crystal, case, theory, remark, elastic constant C44 [GPa], elastic constant C55 [GPa], elastic constant C66 [GPa]
polar orthorhombic (Pca21) HfO2 with Sc on 3.12% of the cation sites and P on 3.12% of the cation sites, "zero stress, single Hf30ScPO64 SQS, single domain, axis 1 ∥ long axis, axis 3 ∥ P (fluorite reference)", r2SCAN, not checked against measurements, 89, 78, 119
polar orthorhombic (Pca21) ZrO2 with Zn on 6.25% of the cation sites and W on 6.25% of the cation sites, "zero stress, single Zr28Zn2W2O64 SQS, single domain, axis 1 ∥ long axis, axis 3 ∥ P (fluorite reference)", r2SCAN, not checked against measurements, 77, 66, 97
polar orthorhombic (Pca21) Hf0.5Zr0.5O2 with Mg on 6.25% of the cation sites and Ta on 12.5% of the cation sites, "stress-free, one quasi-random Hf13Zr13Ta4Mg2O64 cell, single domain, axis 1 the long one and 3 along the polarization as counted from fluorite", r2SCAN, not checked against measurements, 86, 78, 118